Computed values

With optB88-vdW//r²SCAN+rVV10, we obtain for the reaction MoO2Cl2 → MoO2Cl* + Cl* at a full inhibitor layer of acetylacetone (enol) (bound by Hacac → C5H7O2* + H*; 2.6 per nm²) on clean C54-TiSi₂(001) (slab cell with a surface area of 1.57 nm²) (remark: not checked against measurements; from a constrained structure, not a true saddle; the inhibitors move aside, over an unknown barrier; the slab has a lower form; the top may be a constrained point on the way into the layer) a transition-state energy relative to the separated reactants of -0.87 eV.
With PBEsol at r²SCAN's lattice, we obtain for Hᵢ in rutile titania (charge state +1, Cs symmetry) (remark: the perfect host has unstable modes in r2SCAN) a H–O bond length at the defect of 0.995 angstrom and a H···O distance from the defect H atom to the nearest acceptor it points toward of 2.046 angstrom.
With HSE06 hybrid DFT, we obtain for F_O in a-InGaZnO₄ (O site with Zn–O = 1.97 Å and In–O = 2.06, 2.20, 2.21 Å before defect formation, E_F = E_CBM, chemical potentials from ½F₂ and ½O₂) (remark: a learned potential made the glass; not checked against measurements; one site in one model; the ion has left its site, so it's more like an interstitial near a neutral vacancy) an E^f (q = -1) of -0.42 eV.
Calculations on MnP-type WP (space group Pnma) (r2SCAN structure, axes b < a < c) with r²SCAN+SOC yield a G/A (ballistic) across (111) of 0.440 ×10¹⁵ S/m².